First-principles data

Formula  Space group  Case  lab value  Method  Remark  Result
Ti2Co3Al (100)  Cmmm  6.2 Å film  -  r²SCAN+rVV10  doubtful  near-Fermi-level density of states (DOS, window half-width ≈ 0.2 eV) 0.670 states/eV per atom; spin polarization near the Fermi level 2.30 %; maximum local spin moment 1.294 μ_B
SrRu2GeAs (100)  I4mm  6.3 Å film  -  DFT (r2SCAN)  -  near-Fermi-level density of states (DOS, window half-width ≈ 0.2 eV) 0.847 states/eV per atom
L12 MnNi3  Pm-3m  -  ordered moment 3.18 μB (powder, for Mn, ordered, W = 0.905, neutron diffraction)  HISS  -  near-Fermi-level density of states (DOS, window half-width ≈ 0.2 eV) 0.223 states/eV per atom; spin polarization near the Fermi level -18.28 %; maximum local spin moment 3.961 μ_B
TiAu4 (101)  I4/m  13.5 Å film  -  DFT (PBEsol)  -  near-Fermi-level density of states (DOS, window half-width ≈ 0.2 eV) 0.536 states/eV per atom
C40 TiSi2  P6222  (11-20) surface, 3.9 Å film  -  HISS  -  near-Fermi-level density of states (DOS, window half-width ≈ 0.2 eV) 0.396 states/eV per atom
TiCo2Al2  I4mm  (100) surface, 11.2 Å film  -  hybrid DFT (HSE06)  -  near-Fermi-level density of states (DOS, window half-width ≈ 0.2 eV) 0.262 states/eV per atom; spin polarization near the Fermi level 35.69 %; maximum local spin moment 1.854 μ_B
PdAgZn2  Fm-3m  (110) surface, 6.5 Å film  -  hybrid DFT (HSE06)  -  near-Fermi-level density of states (DOS, window half-width ≈ 0.2 eV) 0.333 states/eV per atom
Mo2CoNi2Si4 (10-10)  P-3m1  6.5 Å film  -  HSEsol  -  near-Fermi-level density of states (DOS, window half-width ≈ 0.2 eV) 0.326 states/eV per atom
CoAuSn6 (11-20)  R-3  12.6 Å film  -  optPBE-vdW  -  near-Fermi-level density of states (DOS, window half-width ≈ 0.2 eV) 0.524 states/eV per atom
Ti2Ni3 (001)  Cmcm  6.4 Å film  -  r²SCAN+rVV10  -  near-Fermi-level density of states (DOS, window half-width ≈ 0.2 eV) 0.791 states/eV per atom
Au2Cu3In  P-62m  -  -  optPBE-vdW  -  near-Fermi-level density of states (DOS, window half-width ≈ 0.2 eV) 0.347 states/eV per atom
SrAuAs  P-6m2  -  -  r²SCAN+SOC  -  near-Fermi-level density of states (DOS, window half-width ≈ 0.2 eV) 0.044 states/eV per atom
SrAuZn2Sn  I4mm  (100) surface, 4.4 Å film  -  r²SCAN+SOC  -  near-Fermi-level density of states (DOS, window half-width ≈ 0.2 eV) 0.324 states/eV per atom
Ca2LaCu (110)  P4mm  5.1 Å film  -  HISS+SOC  -  near-Fermi-level density of states (DOS, window half-width ≈ 0.2 eV) 0.665 states/eV per atom
Sr2LaTe3  P-3m1  -  -  vdW-DF  -  near-Fermi-level density of states (DOS, window half-width ≈ 0.2 eV) 0.386 states/eV per atom
Ce2Ru2Al  Cmce  -  -  HSEsol  -  near-Fermi-level density of states (DOS, window half-width ≈ 0.2 eV) 0.620 states/eV per atom
Zr2MoCu (110)  P4/mmm  9.4 Å film  -  DFT (PBEsol)  -  near-Fermi-level density of states (DOS, window half-width ≈ 0.2 eV) 1.013 states/eV per atom
Ca4Ga2Al (10-11)  R-3m  8.7 Å film  -  DFT (LDA)  -  near-Fermi-level density of states (DOS, window half-width ≈ 0.2 eV) 1.259 states/eV per atom
ScPtAl (001)  Pnma  3.8 Å film  -  HSE12s+SOC  -  near-Fermi-level density of states (DOS, window half-width ≈ 0.2 eV) 0.458 states/eV per atom
AuAg4Sn (010)  Amm2  9.2 Å film  -  AM05  -  near-Fermi-level density of states (DOS, window half-width ≈ 0.2 eV) 0.314 states/eV per atom
Nb5Mo4Ru  P4/mmm  (101) surface, 12.5 Å film  -  GAM  -  near-Fermi-level density of states (DOS, window half-width ≈ 0.2 eV) 0.865 states/eV per atom
Sc2PTe2  R-3m  -  -  rVV10  -  near-Fermi-level density of states (DOS, window half-width ≈ 0.2 eV) 0.522 states/eV per atom; VRH shear modulus G 13.99 GPa; Young's modulus E in the Hill approximation 37.47 GPa; c11 69.35 GPa; c12 41.73 GPa; c13 25.21 GPa
Au2Zn2In (100)  I4/mmm  9.2 Å film  -  DFT (r2SCAN)  -  near-Fermi-level density of states (DOS, window half-width ≈ 0.2 eV) 0.326 states/eV per atom
Sc4GaC2Sb (11-20)  P-6m2  5.0 Å film  -  r²SCAN+SOC  -  near-Fermi-level density of states (DOS, window half-width ≈ 0.2 eV) 0.314 states/eV per atom